First-principles data

monoclinic HfO2, Y_Hf-S_O complex, charge 0, spin 1/2, on the O site with 3 Hf at a mean 2.08 Å, about C1 symmetry, nucleus: Hf with 6 O at 2.05 to 2.24 Å and 1 S at 2.44 Å, 2.44 Å from the atom with the most spin | DD-PBE0 on HSE06 geometries (remark: this charge is never the stable one; the isotropic part lacks core polarization) | isotropic component of the ¹⁷⁷Hf hyperfine tensor 7.19 MHz | ¹⁷⁷Hf anisotropic hyperfine parameter b (A∥ = a + 2b) 2.90 MHz